According to HSE06, AgHf [P4/nmm] (crystal structure from r2SCAN) has a ballistic-limit conductance per cross-sectional area, current crossing the (001) plane of 0.367 ×10¹⁵ S/m², a ballistic-limit conductance per cross-sectional area, current crossing the (100) plane of 0.564 ×10¹⁵ S/m², a ballistic-limit conductance per cross-sectional area, current crossing the (110) plane of 0.542 ×10¹⁵ S/m², a ballistic-limit conductance per cross-sectional area, current crossing the (101) plane of 0.536 ×10¹⁵ S/m² and a ballistic-limit conductance per cross-sectional area, current crossing the (111) plane of 0.529 ×10¹⁵ S/m². According to r2SCAN, a Ga atom (bonded to 5 O; 2.55 Å from the defect) at an O vacancy holding two H (charge +2; as one H on metal and a hydroxyl; the missing O was bonded to 3 Ga; nearest metals Ga at 1.8 Å, Ga at 2.4 Å, Ga at 2.8 Å, Ga at 2.9 Å and Ga at 3.1 Å) in amorphous 1:4:1 indium-gallium-zinc oxide (remark: not checked against measurements; a learned potential made the glass; without the cell's charged background, about 0.2 eV higher per unit of positive charge; with the core hole its sign may differ) has an initial-state ΔBE(Ga 1s) vs. the Ga mean in the defect-free film of 0.23 eV and a Ga 1s binding energy shift without final-state effects, relative to the same atom in the absence of the defect of 0.07 eV. At the r2SCAN level, Li migration by the vacancy mechanism in NiSi [Pnma] (on Si's site, paired with a vacancy of Si, axes b < a < c, rich limits set by the pure elements or spontaneous vacancies, ignoring other compounds) (remark: this method missed its lab check; diffusion in real samples may be far faster) shows a diffusion activation energy at the equilibrium vacancy concentration under Ni-rich conditions of 1.99 eV and a diffusion activation energy at the equilibrium vacancy concentration under Si-rich conditions of 2.94 eV. According to PBEsol, the band of the N-C stretch of CH3 bonded to N (mixed with the C-C stretch of CH3 bonded to C; 2 modes per cell) at the reacting site after the step Si-H* + Hf(NEtMe)4 → Si-Hf(NEtMe)3* + HNEtMe on (2×1)-reconstructed Si(100) surface with each dimer atom capped by a single H (A_cell = 1.2 nm²) (remark: not checked against measurements; the product may have lower forms; rough, from few k-points) has an in-plane infrared intensity Ix + Iy per cell of 150 km/mol.